Relaxed structures from a DFT study of these cases:
- C on O's site with added H near the interface of amorphous Al2O3 on amorphous InGaZnO4
- C on O's site near the interface of amorphous Al2O3 on amorphous InGaZnO4

They can include metastable forms and reference structures, such as a clean host or a free molecule. Learned potentials proposed many of the starting structures, and made any amorphous part.

A periodic cell (Al52CGa20HIn20O157Zn20, charge +4, net moment 1 μB), relaxed in r2SCAN:
271
Lattice="11 0 0 0 11 0 0 0 25.6374" pbc="T T T"
O 7.661 9.403 0.313
O 0.353 9.989 0.338
In 2.348 3.764 0.432
Ga 8.345 3.986 0.389
Ga 5.182 4.689 0.559
Zn 6.957 0.147 0.675
Zn 3.672 0.392 0.741
In 3.429 7.396 0.938
O 5.818 2.986 1.099
In 10.978 6.17 1.104
O 1.37 7.751 1.073
O 3.587 5.322 1.194
O 8.967 5.499 1.247
In 9.516 9.111 1.159
O 3.102 2.128 1.587
O 8.97 2.745 1.563
Zn 10.86 2.952 1.664
H 6.319 7.613 1.704
O 3.493 9.497 1.684
O 0.415 1.093 1.753
Zn 1.597 9.623 1.875
O 5.581 0.232 2.075
O 0.865 4.496 2.176
O 5.951 5.666 2.296
C 5.641 6.972 2.282
Ga 5.781 1.973 2.568
O 9.905 7.581 2.605
O 8.929 10.544 2.62
Ga 10.518 0.324 3.142
Zn 8.731 6.027 3.162
Ga 2.907 2.009 3.394
O 5.107 7.481 3.384
Zn 8.796 2.897 3.487
O 0.599 9.776 3.538
In 4.536 9.927 3.481
O 1.44 6.764 3.666
O 7.156 1.95 3.77
O 4.654 2.681 3.856
Zn 5.128 4.727 3.934
Ga 1.446 4.87 3.922
O 3.047 0.313 4.031
Ga 0.09 7.976 3.976
O 1.672 2.958 4.303
O 9.37 4.522 4.273
O 10.003 1.499 4.442
In 7.881 0.099 4.512
O 3.323 5.078 4.513
Zn 3.235 6.987 4.476
O 6.269 9.76 4.571
O 8.054 6.866 4.956
O 3.32 8.79 5.036
Zn 1.876 10.143 5.031
O 6.303 4.223 5.384
In 6.353 7.903 5.379
Ga 5.794 2.414 5.496
Zn 0.09 2.832 5.585
O 0.897 4.823 5.796
O 10.907 8.003 5.762
O 9.124 10.126 5.85
In 8.33 4.945 5.997
O 6.922 1.137 6.184
In 2.813 3.877 6.283
O 4.931 6.731 6.269
O 4.206 2.212 6.529
O 1.11 10.624 6.74
Zn 0.412 6.382 6.754
In 9.034 8.227 6.764
In 10.064 0.465 7.137
Zn 2.805 0.846 7.127
O 1.485 2.425 7.122
O 9.744 2.583 7.095
In 3.806 8.247 7.107
O 9.508 6.202 7.387
O 4.243 10.314 7.369
Zn 5.62 5.306 7.5
O 6.983 8.645 7.461
O 1.851 7.537 7.644
In 6.423 10.82 7.719
O 7.405 4.428 7.789
O 3.956 4.401 7.949
Ga 0.951 9.162 7.878
O 8.412 0.3 8.472
In 8.027 2.521 8.51
O 10.226 8.896 8.468
Ga 4.383 2.674 8.569
O 6.025 1.848 8.697
In 0.256 3.07 8.755
Zn 8.55 5.497 9.041
O 3.344 1.096 9.118
O 10.923 0.969 9.203
O 4.226 8.28 9.175
O 5.905 6.061 9.331
Ga 3.937 10.177 9.32
O 1.991 9.677 9.363
O 9.454 3.827 9.617
In 6.339 8.118 9.627
Zn 2.235 7.579 9.705
O 5.81 10.314 9.791
Zn 1.606 0.483 9.997
O 1.672 3.874 9.997
O 8.289 7.12 10.134
Ga 9.991 7.918 10.084
In 9.351 0.214 10.449
O 4.491 3.4 10.39
Ga 4.692 5.254 10.444
O 0.453 6.888 10.352
Zn 6.045 1.302 10.604
O 7.933 1.764 10.629
O 3.173 6.349 10.828
Ga 2.842 2.975 11.199
O 9.738 9.348 11.233
O 2.104 1.355 11.596
In 1.185 5.3 11.602
In 9.136 3.062 11.694
O 3.4 9.373 11.796
Zn 7.457 6.383 11.99
Ga 4.22 7.501 12.001
O 5.896 8.449 11.996
O 5.398 5.906 12.088
O 10.076 0.996 12.336
O 5.17 1.196 12.273
O 10.992 3.592 12.273
O 8.096 4.67 12.427
Zn 4.991 10.304 12.466
O 2.77 4.146 12.59
Ga 0.844 1.227 12.904
Ga 9.782 8.936 13.034
O 8.278 7.784 13.219
O 0.522 8.285 13.335
Ga 2.259 9.137 13.28
Zn 4.294 4.831 13.466
O 3.196 7.385 13.493
O 0.472 5.613 13.568
Ga 5.931 2.004 13.711
O 7.802 2.196 13.701
Ga 6.665 8.449 13.811
O 1.458 10.752 13.842
O 5.848 3.808 14.007
Al 0.011 3.981 14.067
Al 7.69 4.095 14.052
O 6.231 10.207 14.1
O 0.6 2.272 14.37
O 9.475 10.053 14.451
Al 0.594 6.991 14.563
In 9.345 1.178 14.758
O 9.363 3.828 14.827
O 7.38 5.597 15.042
O 3.014 9.247 15.112
O 5.66 7.617 15.228
O 4.042 5.687 15.332
Al 3.546 7.51 15.31
O 5.318 1.468 15.427
O 10.133 7.308 15.479
Al 1.82 10.447 15.605
O 1.884 6.762 15.696
Al 6.197 10.954 15.707
O 2.995 3.37 15.82
Al 5.737 5.709 15.828
O 0.622 4.246 15.898
Al 9.73 9.042 15.894
Al 8.606 6.538 15.961
Al 1.314 2.494 16.082
Al 2.353 5.034 16.059
O 7.872 0.346 16.184
O 2.172 0.982 16.308
O 8.111 8.299 16.263
Al 4.521 2.749 16.448
O 0.33 9.694 16.363
O 10.455 1.937 16.583
Al 9.779 3.67 16.649
O 5.658 4.114 16.807
O 5.475 9.777 16.801
Al 6.452 8.233 16.901
O 8.054 2.917 17.204
O 8.931 5.251 17.151
O 3.842 7.666 17.253
O 6.596 6.403 17.36
Al 7.243 4.432 17.571
Al 7.96 1.244 17.701
O 2.592 10.15 17.742
O 2.299 5.232 17.836
Al 4.072 9.324 17.765
O 4.206 1.904 18.013
O 1.498 2.607 18.041
Al 0.839 9.564 18.08
Al 2.511 1.042 18.163
Al 2.624 6.88 18.311
O 6.533 0.622 18.542
O 10.353 3.688 18.465
Al 10.825 1.882 18.607
O 1.214 7.89 18.561
O 6.726 8.522 18.667
O 0.704 0.219 18.776
O 9.262 0.982 18.827
O 10.145 9.156 18.751
Al 1.188 4.256 18.856
Al 7.201 6.824 19.112
O 7.436 4.804 19.298
Al 9.405 5.045 19.292
O 8.956 6.827 19.293
Al 5.319 1.662 19.363
Al 10.62 7.518 19.46
O 4.471 9.395 19.544
O 0.217 5.701 19.592
Al 6.335 10.018 19.659
Al 9.528 10.486 19.715
O 3.465 6.718 19.858
O 2.863 0.868 20.015
O 0.412 2.025 20.376
O 2.145 4.088 20.403
O 5.984 6.466 20.369
O 7.964 10.257 20.412
O 6.039 2.893 20.478
Al 1.113 0.307 20.579
Al 4.791 7.795 20.638
O 5.422 0.465 20.713
Al 6.192 4.722 20.804
Al 3.679 10.517 20.848
O 2.019 9.662 20.899
O 9.523 4.655 21.002
Al 2.981 5.513 21.063
O 10.852 7.616 21.235
O 10.451 10.577 21.19
O 6.098 8.896 21.31
Al 1.42 2.866 21.523
Al 0.002 5.695 21.587
Al 6.587 1.68 21.814
O 4.466 4.768 21.782
Al 1.545 8.163 21.818
O 1.724 6.298 22.029
Al 7.512 9.653 21.954
O 3.691 7.984 22.059
O 8.249 2.323 22.337
O 1.206 0.755 22.419
O 7.139 4.899 22.388
O 0.444 3.902 22.535
Al 8.78 4.126 22.454
O 2.84 2.572 22.676
O 3.852 10.841 22.68
O 6.89 0.087 22.843
Al 10.926 10.6 22.856
Al 4.253 3.515 22.999
O 5.634 2.426 23.134
O 9.927 5.76 23.172
O 8.488 8.852 23.185
Al 2.642 0.931 23.349
O 0.752 9.066 23.311
Al 5.326 10.711 23.604
Al 9.368 7.3 23.727
Al 4.22 7.823 23.69
Al 8.784 1.746 23.944
Al 6.592 5.7 23.857
O 5.558 9.015 24.115
O 10.143 0.59 24.181
Al 0.043 4.105 24.197
O 9.273 3.546 24.295
O 5.038 6.368 24.272
O 7.723 6.906 24.422
Al 7.215 8.577 24.509
O 2.837 8.159 24.71
O 4.221 3.595 24.812
O 2.212 0.561 24.992
Al 5.825 2.361 24.961
Al 1.029 8.519 25.003
O 5.117 0.67 25.068
O 7.513 1.655 25.148
O 6.754 4.447 25.112
O 0.994 5.212 25.162
O 10.3 7.742 25.175
O 0.585 2.682 25.309
Al 0.529 0.826 25.566

A periodic cell (Al52CGa20HIn20O157Zn20, charge +2, net moment 1 μB), relaxed in r2SCAN:
271
Lattice="11 0 0 0 11 0 0 0 25.6374" pbc="T T T"
O 7.613 9.575 0.15
Ga 8.318 3.72 0.259
O 0.242 9.905 0.277
In 2.505 3.87 0.508
Zn 6.855 0.274 0.577
Zn 3.546 0.431 0.691
In 3.505 7.466 0.778
O 1.402 7.653 1.025
O 8.984 5.286 1.064
In 10.939 6.11 1.111
In 9.363 9.068 1.115
O 5.744 3.06 1.202
H 6.446 6.828 1.226
Ga 5.611 4.918 1.264
O 3.835 5.417 1.286
C 5.738 7.689 1.276
O 3.06 2.141 1.629
O 8.982 2.619 1.599
Zn 10.894 2.842 1.646
O 3.372 9.625 1.635
O 0.361 0.947 1.743
Zn 1.488 9.543 1.827
O 5.678 0.268 2.155
O 0.897 4.403 2.155
O 9.693 7.459 2.541
O 5.662 8.137 2.534
Ga 5.82 2.003 2.649
O 8.869 10.416 2.703
O 6.424 5.384 2.906
Zn 8.492 5.669 2.929
Ga 10.464 0.219 3.157
Ga 2.918 1.971 3.437
In 4.534 9.951 3.396
Zn 8.851 2.766 3.526
O 0.512 9.636 3.517
O 1.143 6.643 3.674
O 7.168 1.916 3.877
O 4.65 2.656 3.936
Ga 1.308 4.766 3.947
Ga 10.793 7.887 3.977
O 3.046 0.287 4.11
O 9.353 4.463 4.242
Zn 5.109 4.712 4.208
O 1.677 2.911 4.359
O 10.06 1.417 4.469
O 3.237 5.11 4.527
Zn 2.855 6.958 4.509
In 6.37 7.505 4.489
In 7.739 10.936 4.52
O 6.151 9.56 4.692
O 3.328 8.694 4.878
Zn 1.83 10.029 4.955
O 8.173 6.875 5.11
Ga 5.791 2.323 5.57
Zn 0.117 2.686 5.638
O 6.296 4.119 5.625
O 0.847 4.768 5.844
O 10.841 8.012 5.777
O 9.039 10.078 5.892
In 8.421 4.912 6.025
O 5.168 6.698 6.004
O 6.854 0.981 6.194
In 2.779 3.876 6.319
O 4.169 2.189 6.558
Zn 0.416 6.396 6.733
O 1.121 10.583 6.688
In 8.898 8.169 6.799
In 4.134 8.234 6.915
Zn 2.801 0.789 7.082
O 9.757 2.492 7.129
In 10.048 0.358 7.171
O 1.495 2.392 7.158
O 4.271 10.291 7.318
Zn 5.718 5.258 7.409
O 9.574 6.174 7.444
O 1.999 7.521 7.48
O 7.529 4.415 7.847
O 7.05 8.681 7.771
Ga 1.013 9.084 7.792
In 6.461 10.748 7.797
O 4.004 4.417 7.923
O 8.429 0.296 8.546
Ga 4.385 2.647 8.529
O 10.289 8.87 8.454
In 8.063 2.502 8.556
O 6.05 1.853 8.674
In 0.275 3.01 8.784
O 4.289 8.223 9.043
O 3.343 1.071 9.076
Zn 8.644 5.478 9.086
O 10.944 0.919 9.247
Ga 3.927 10.112 9.243
O 5.952 6.021 9.277
O 2.026 9.626 9.308
Zn 2.347 7.47 9.525
O 9.504 3.772 9.674
In 6.376 8.068 9.676
O 5.712 10.343 9.881
Zn 1.651 0.419 9.986
O 1.676 3.895 9.996
Ga 10.067 7.932 10.091
O 8.385 7.073 10.211
O 0.541 6.897 10.33
O 4.504 3.376 10.36
Ga 4.742 5.231 10.391
In 9.37 0.203 10.504
Zn 6.015 1.326 10.575
O 7.928 1.742 10.692
O 3.232 6.335 10.783
Ga 2.851 2.989 11.173
O 9.797 9.339 11.291
O 2.087 1.38 11.563
In 1.207 5.321 11.619
In 9.151 3.043 11.737
O 3.434 9.334 11.77
O 5.444 5.888 12.049
Zn 7.536 6.382 12.003
Ga 4.247 7.476 11.976
O 5.943 8.421 11.984
O 5.174 1.205 12.267
O 10.993 3.635 12.309
Zn 5.055 10.294 12.341
O 10.083 0.995 12.411
O 8.133 4.664 12.471
O 2.805 4.165 12.566
Ga 0.87 1.262 12.912
Ga 9.818 8.95 13.114
O 8.323 7.789 13.261
Ga 2.301 9.121 13.255
Zn 4.337 4.844 13.442
O 0.553 8.29 13.402
O 3.241 7.368 13.484
O 0.526 5.632 13.626
Ga 5.964 2.008 13.678
O 7.835 2.2 13.747
Ga 6.7 8.453 13.815
O 1.514 10.766 13.792
O 5.878 3.81 14.009
Al 0.026 4.008 14.109
Al 7.717 4.106 14.092
O 6.269 10.212 14.061
O 0.673 2.328 14.367
Al 0.622 7.007 14.639
O 9.509 10.013 14.583
In 9.332 1.124 14.812
O 9.382 3.848 14.885
O 7.421 5.627 15.058
O 3.088 9.27 15.065
O 5.698 7.638 15.236
O 4.098 5.712 15.315
Al 3.614 7.539 15.301
O 5.324 1.469 15.369
Al 1.899 10.481 15.539
O 10.19 7.294 15.617
O 3.027 3.395 15.748
O 1.954 6.795 15.726
Al 6.184 10.952 15.668
Al 5.784 5.743 15.843
O 0.66 4.269 15.968
Al 2.43 5.057 16.04
Al 8.63 6.533 16.035
Al 1.347 2.521 16.066
Al 9.804 9.035 16.093
O 7.821 0.352 16.231
O 2.196 1.007 16.275
O 8.143 8.286 16.331
O 0.464 9.716 16.327
Al 4.568 2.79 16.365
O 10.467 1.912 16.559
Al 9.734 3.608 16.702
O 5.694 4.144 16.77
O 5.513 9.787 16.794
Al 6.479 8.248 16.938
O 8.892 5.202 17.213
O 8.015 2.876 17.269
O 3.919 7.702 17.271
O 6.596 6.422 17.394
Al 7.214 4.397 17.646
O 2.712 10.22 17.729
Al 7.855 1.209 17.776
O 2.469 5.226 17.815
Al 4.156 9.35 17.822
O 4.245 1.985 17.89
O 1.505 2.616 18.032
Al 0.975 9.636 18.037
Al 2.599 1.091 18.112
Al 2.68 6.899 18.291
O 10.295 3.573 18.507
O 1.331 7.993 18.534
O 10.134 9.141 18.463
O 6.429 0.609 18.644
Al 10.836 1.827 18.613
Al 1.144 4.328 18.667
O 6.689 8.539 18.721
O 0.813 0.238 18.822
O 9.264 0.87 18.773
O 0.114 5.781 18.948
Al 9.427 5.099 19.219
Al 7.175 6.833 19.158
Al 10.662 7.489 19.242
O 8.916 6.891 19.302
Al 5.053 1.598 19.443
O 7.417 4.811 19.364
O 4.513 9.417 19.622
Al 9.441 10.33 19.608
Al 6.337 10.04 19.763
O 3.299 0.968 19.869
O 3.431 6.759 19.898
O 1.911 4.251 20.348
O 0.413 1.961 20.432
O 5.926 6.468 20.391
O 5.879 2.921 20.453
O 7.952 10.196 20.467
Al 0.911 0.239 20.704
Al 4.798 7.835 20.679
Al 6.112 4.725 20.838
O 5.546 0.44 20.882
O 2.032 9.8 20.855
Al 3.697 10.554 20.898
O 9.674 4.783 20.96
O 0.03 7.555 20.98
Al 2.904 5.545 21.069
O 10.387 10.396 21.055
Al 1.258 3.038 21.474
O 6.13 8.862 21.477
Al 6.569 1.77 21.733
O 4.342 4.722 21.786
Al 10.967 5.854 21.793
Al 1.587 8.211 21.752
O 3.585 8.18 21.977
O 1.734 6.333 22.127
Al 7.557 9.675 22.1
O 8.188 2.465 22.212
Al 8.802 4.288 22.436
O 7.073 4.949 22.43
O 0.929 0.501 22.528
O 2.627 2.484 22.536
O 0.381 4.023 22.614
O 3.793 10.96 22.703
Al 10.531 10.274 22.843
Al 4.079 3.386 22.926
O 7.082 0.239 22.973
O 8.983 9.098 22.976
O 5.501 2.309 23.098
O 9.708 5.997 23.094
O 0.664 8.889 23.244
Al 2.398 0.856 23.311
Al 5.339 0.071 23.59
Al 4.143 8.168 23.6
Al 8.557 1.63 23.77
Al 9.223 7.514 23.789
Al 6.516 5.834 23.887
O 5.378 9.364 24.145
O 9.925 0.532 24.165
O 9.273 3.57 24.195
O 5.087 6.799 24.181
Al 0.069 3.909 24.307
O 7.561 7.211 24.346
O 2.756 8.269 24.646
O 4.057 3.538 24.694
O 2.115 0.509 24.981
Al 5.641 2.615 25.024
Al 0.957 8.453 24.967
O 7.43 1.993 25.126
Al 6.467 8.393 25.127
O 5.117 0.847 25.177
O 6.622 4.635 25.233
O 1.003 5.114 25.187
O 10.228 7.686 25.242
O 0.546 2.56 25.345
Al 0.399 0.727 25.514

A periodic cell (Al52CGa20HIn20O157Zn20, charge +1), relaxed in r2SCAN:
271
Lattice="11 0 0 0 11 0 0 0 25.6374" pbc="T T T"
O 7.662 9.597 0.167
Ga 8.338 3.701 0.302
O 0.258 9.912 0.286
Zn 6.857 0.288 0.594
In 2.605 3.947 0.554
Zn 3.61 0.483 0.721
In 3.456 7.445 0.878
O 5.55 8.016 0.964
O 9.002 5.255 1.13
In 10.935 6.103 1.081
O 1.365 7.677 1.053
In 9.401 9.048 1.139
O 5.727 3.169 1.2
Ga 5.782 5.114 1.411
O 3.872 5.461 1.382
H 7.354 7.166 1.526
O 9.08 2.617 1.632
O 3.056 2.17 1.656
Zn 10.992 2.856 1.7
C 6.273 7.044 1.722
O 3.379 9.59 1.681
O 0.396 0.932 1.806
Zn 1.489 9.585 1.846
O 5.599 0.311 2.149
O 0.937 4.476 2.175
O 9.805 7.42 2.542
Ga 5.828 2.085 2.624
O 8.904 10.397 2.702
O 6.659 4.837 3.133
Zn 8.624 5.496 3.051
Ga 10.484 0.204 3.224
In 4.45 10.005 3.433
Ga 2.884 1.991 3.461
Zn 8.835 2.68 3.548
O 0.551 9.64 3.549
O 7.19 1.803 3.804
O 1.37 6.727 3.775
Ga 1.442 4.848 3.943
O 4.644 2.585 3.973
In 6.386 7.226 3.984
Ga 10.918 7.858 3.955
O 2.982 0.312 4.15
O 1.642 2.964 4.334
Zn 5.141 4.632 4.304
O 9.455 4.277 4.41
In 7.619 10.81 4.411
O 6.103 9.317 4.5
O 10.102 1.338 4.603
O 3.297 5.068 4.642
Zn 2.995 6.938 4.899
O 8.113 6.763 5.021
O 3.382 8.755 4.965
Zn 1.841 9.985 5.027
Ga 5.673 2.229 5.605
Zn 10.99 2.941 5.567
O 10.753 8 5.736
O 6.25 3.98 5.776
O 0.859 4.832 5.834
O 5.245 6.655 5.805
O 8.913 10.057 5.838
In 8.31 4.864 6.049
O 6.684 0.813 6.066
In 2.719 3.895 6.391
O 4.077 2.203 6.604
In 4.855 8.499 6.647
In 8.815 8.136 6.668
O 1.046 10.584 6.7
Zn 0.298 6.396 6.765
In 10.005 0.459 6.911
Zn 2.689 0.824 7.087
O 1.4 2.418 7.135
O 9.691 2.578 7.116
O 4.35 10.429 7.247
Zn 5.661 5.263 7.402
O 9.455 6.188 7.422
O 1.792 7.451 7.481
O 6.909 8.7 7.644
Ga 0.938 9.065 7.806
O 7.474 4.443 7.928
In 6.514 10.853 7.865
O 3.969 4.429 7.989
O 10.194 8.863 8.431
O 8.487 0.36 8.457
Ga 4.356 2.642 8.544
In 8.078 2.556 8.592
O 6.054 1.881 8.668
In 0.251 3.01 8.794
O 4.317 8.231 8.786
O 3.322 1.072 9.059
Zn 8.612 5.512 9.101
Ga 3.904 10.083 9.087
O 10.975 0.955 9.278
O 5.909 6.046 9.268
Zn 2.456 7.346 9.291
O 2.035 9.626 9.26
O 9.5 3.807 9.705
In 6.314 8.082 9.652
O 5.677 10.325 9.86
Zn 1.669 0.393 10.005
O 1.672 3.9 9.99
Ga 10.038 7.923 10.05
O 8.313 7.12 10.198
O 0.483 6.861 10.301
In 9.412 0.199 10.442
O 4.5 3.359 10.383
Ga 4.716 5.224 10.374
Zn 5.998 1.348 10.58
O 7.931 1.708 10.677
O 3.233 6.381 10.721
Ga 2.825 3 11.182
O 9.79 9.341 11.26
O 2.1 1.376 11.583
In 1.158 5.338 11.586
In 9.139 3.022 11.745
O 3.401 9.329 11.789
O 5.414 5.891 12.036
Zn 7.502 6.38 11.979
Ga 4.207 7.483 11.966
O 5.905 8.428 11.976
O 5.168 1.203 12.268
O 10.982 3.627 12.299
Zn 5.018 10.297 12.316
O 10.076 0.99 12.418
O 2.787 4.215 12.541
O 8.113 4.661 12.453
Ga 0.865 1.252 12.915
Ga 9.798 8.945 13.072
O 8.297 7.793 13.238
Ga 2.276 9.117 13.264
Zn 4.322 4.86 13.439
O 0.532 8.287 13.398
O 3.222 7.349 13.487
O 0.507 5.627 13.613
Ga 5.95 2.011 13.681
O 7.82 2.202 13.732
Ga 6.675 8.459 13.795
O 1.494 10.76 13.816
O 5.865 3.815 14.005
Al 0.027 4.002 14.095
Al 7.709 4.109 14.08
O 6.251 10.217 14.059
O 0.703 2.341 14.357
O 9.497 10.014 14.541
Al 0.613 6.996 14.625
In 9.324 1.126 14.794
O 9.38 3.833 14.869
O 7.419 5.625 15.05
O 3.065 9.255 15.071
O 5.695 7.638 15.231
O 4.095 5.71 15.325
Al 3.601 7.53 15.302
O 5.324 1.473 15.376
O 10.176 7.287 15.594
Al 1.888 10.471 15.564
O 1.94 6.784 15.72
Al 6.18 10.951 15.668
O 3.027 3.395 15.757
Al 5.785 5.745 15.842
O 0.652 4.266 15.97
Al 2.423 5.054 16.047
Al 8.618 6.534 16.04
Al 9.794 9.033 16.025
Al 1.346 2.517 16.066
O 7.825 0.346 16.221
O 2.195 1.006 16.282
O 8.147 8.297 16.326
O 0.43 9.72 16.344
Al 4.568 2.792 16.377
O 10.471 1.907 16.542
Al 9.743 3.604 16.692
O 5.7 4.146 16.774
O 5.502 9.786 16.791
Al 6.482 8.257 16.934
O 8.897 5.195 17.2
O 8.023 2.865 17.258
O 3.915 7.695 17.272
O 6.615 6.43 17.381
Al 7.228 4.386 17.642
O 2.697 10.207 17.717
Al 7.866 1.199 17.773
O 2.469 5.226 17.82
Al 4.147 9.344 17.826
O 4.248 1.981 17.898
O 1.504 2.618 18.035
Al 2.596 1.086 18.123
Al 0.952 9.631 18.058
Al 2.681 6.896 18.302
O 10.294 3.568 18.505
O 1.333 7.987 18.534
O 10.156 9.143 18.545
O 6.439 0.599 18.633
Al 10.844 1.829 18.631
Al 1.142 4.329 18.675
O 6.704 8.544 18.712
O 0.825 0.244 18.834
O 9.275 0.87 18.776
O 0.112 5.781 18.944
Al 9.431 5.095 19.232
Al 7.18 6.836 19.156
O 8.92 6.885 19.315
Al 10.668 7.488 19.268
Al 5.069 1.59 19.45
O 7.434 4.806 19.354
O 4.513 9.408 19.619
Al 9.45 10.345 19.645
Al 6.342 10.033 19.768
O 3.297 0.963 19.872
O 3.421 6.766 19.911
O 0.423 1.966 20.445
O 1.905 4.257 20.353
O 5.917 6.457 20.362
O 5.915 2.901 20.452
O 7.954 10.212 20.481
Al 0.932 0.245 20.726
Al 4.799 7.829 20.692
Al 6.12 4.714 20.833
O 5.539 0.431 20.869
O 2.043 9.801 20.865
Al 3.715 10.557 20.915
O 9.705 4.769 20.969
O 0.05 7.543 21.003
Al 2.911 5.541 21.075
O 10.396 10.423 21.09
Al 1.276 3.036 21.488
O 6.145 8.848 21.454
O 4.351 4.705 21.748
Al 6.579 1.754 21.773
Al 10.988 5.843 21.822
Al 1.609 8.213 21.771
O 3.594 8.193 21.997
O 1.755 6.329 22.149
Al 7.551 9.676 22.108
O 8.214 2.449 22.247
Al 8.817 4.284 22.441
O 7.108 4.961 22.385
O 0.961 0.512 22.548
O 2.65 2.489 22.542
O 0.407 4.021 22.636
O 3.814 10.974 22.72
Al 4.097 3.406 22.935
Al 10.55 10.289 22.873
O 7.029 0.213 22.964
O 8.982 9.096 22.984
O 5.545 2.386 23.108
O 9.707 5.991 23.103
Al 2.426 0.869 23.343
O 0.69 8.901 23.261
Al 5.339 0.023 23.637
Al 4.151 8.077 23.628
Al 8.646 1.706 23.833
Al 9.209 7.508 23.793
Al 6.53 5.787 23.881
O 5.049 6.66 24.071
O 9.961 0.538 24.185
O 9.323 3.543 24.215
O 5.38 9.307 24.154
Al 0.123 3.88 24.334
O 7.549 7.196 24.367
O 4.055 3.563 24.693
O 2.775 8.215 24.691
O 2.153 0.497 25.016
Al 5.703 2.723 25.029
Al 0.975 8.454 24.983
O 6.706 4.512 25.123
O 5.15 0.889 25.174
O 7.482 1.963 25.178
O 1.038 5.108 25.194
O 10.23 7.688 25.233
Al 6.525 8.426 25.151
O 0.573 2.543 25.383
Al 0.434 0.729 25.559
